Computed values

- indium gallium zinc oxide (InGaZnO$_4$) [P2/m, No. 10], Hf-for-In substitution adjacent to an In-site vacancy, Ga/Zn row ordering, q = -1, S = 1/2, one In site coordinated by 6 O (mean 2.19 Å) and another by 6 O (mean 2.19 Å), approximate point group C1: DD-PBE0 on HSE06 geometries combined contribution of all gallium atoms to the net spin magnetisation 0.00 electrons, combined contribution of all hafnium atoms to the net spin magnetisation 0.00 electrons, combined contribution of all indium atoms to the net spin magnetisation -0.01 electrons, combined contribution of all oxygen atoms to the net spin magnetisation 1.00 electrons, combined contribution of all zinc atoms to the net spin magnetisation 0.01 electrons